r²SCAN gives a (0001) slab of rhombohedral Fe3SnGe (R-3m) (Fe3Ge-terminated, with Fe3Ge beneath) a workfunction of 4.63 eV. r²SCAN gives the (001) surface of CaIrO3 (Cmcm) (ending in CaO over O) a workfunction of 3.17 eV. r²SCAN predicts that a (0001) slab of hexagonal ScCo3Si2 (P6/mmm) (terminated by a half-occupied layer of ScSi2, with 3 Co beneath) has a workfunction of 4.58 eV. r²SCAN predicts that a (1 1 0) slab of cubic TiRh3 (Pm-3m) (TiRh-terminated, with 2 Rh beneath) has a workfunction of 4.16 eV. r²SCAN predicts that the (001) surface of Mn3GeC (I4/mcm) (ending in Mn2C over MnGe) has a workfunction of 4.34 eV. r²SCAN predicts that the (221) surface of TiTa3N4 (Pm-3m) (ending in Ta2N2 over TiTaN2) has a workfunction of 4.67 eV. r²SCAN gives a (0001) slab of rhombohedral Rh3PdIn4 (R-3m) (terminated by a half-occupied layer of Pd, with In beneath) a workfunction of 4.53 eV. r²SCAN predicts that a (1 0 0) slab of L21 Cu2TiIn (TiIn-terminated, with 2 Cu beneath) has a workfunction of 4.16 eV. r²SCAN gives a (1 0 0) slab of cubic ScHf3N4 (Pm-3m) (Hf2N2-terminated, with ScHfN2 beneath) a workfunction of 1.98 eV. r2SCAN+rVV10 predicts that the (101) surface of BiIn3Te2 (I4/mmm) (ending in Bi over In) has a workfunction of 4.50 eV. r²SCAN gives a (2 0 -1) slab of monoclinic Cr5S8 (C2/m) (Cr-terminated, with 3 S beneath) a workfunction of 3.99 eV. r²SCAN gives the (312) surface of Ta4Rh5Sb5 (I-4) (ending in Ta2RhSb3 (out of Ta4Rh3Sb4) over Rh (out of RhSb) and Rh) a workfunction of 4.49 eV. r²SCAN gives a (11-20) slab of hexagonal CaAgAs (P-62m) (terminated by 2 Ca, with Ca beneath) a workfunction of 2.19 eV. r²SCAN predicts that a (1 1 2) slab of orthorhombic Nb2CoSi2 (Immm) (Si-terminated, with Nb beneath) has a workfunction of 4.47 eV. r²SCAN gives a (1 1 0) slab of cubic HfGe (Fm-3m) (terminated by a half-occupied layer of HfGe, with HfGe beneath) a workfunction of 4.44 eV. r²SCAN gives a (1 0 0) slab of cubic Ni2CuSn (Fm-3m) (terminated by 2 Ni, with CuSn beneath) a workfunction of 4.57 eV. r²SCAN gives the (103) surface of Sr2RhO4 (I4/mmm) (ending in half a plane of O over Sr) a workfunction of 5.19 eV. r²SCAN predicts that a (1 0 3) slab of tetragonal ScNiCuSi2 (I-4m2) (Ni-terminated, with Si beneath) has a workfunction of 4.55 eV. r²SCAN gives a (1 0 0) slab of G-phase Nb6Ni16Si7 (terminated by 4 Ni, with 4 Ni and Nb beneath) a workfunction of 4.81 eV. r²SCAN gives a (1 0 1) slab of tetragonal YAu2Si2 (I4/mmm) (Au-terminated, with Si beneath) a workfunction of 4.80 eV. r²SCAN predicts that a (1 1 0) slab of cubic PtAg3 (Pm-3m) (terminated by 2 Ag, with PtAg beneath) has a workfunction of 4.34 eV. r²SCAN predicts that a (1 3 1) slab of orthorhombic TaVB3 (Cmcm) (B-terminated, with B and VB beneath) has a workfunction of 4.56 eV. r²SCAN predicts that a (1 0 1) slab of tetragonal BaRhN (P4_2/mmc) (terminated by a half-occupied layer of Rh, with Ba beneath) has a workfunction of 2.66 eV. r²SCAN gives a (1 1 1) slab of monoclinic LuNiO3 (terminated by 3 O, with O beneath) a workfunction of 5.92 eV.